Simulation summary

H-terminated GaN(000-1), neutral Ca atom on Ga's site, H coverage of 3/4 monolayer, surface supercell of 1.05 nm²; RPBE//r2SCAN+rVV10 (remark: r2SCAN+rVV10 missed its lab check; may include the trapping of the dopant's carrier; the polar slab has an unscreened field); segregation energy from the sixth atomic layer to the second atomic layer (negative if favourable) -0.65 eV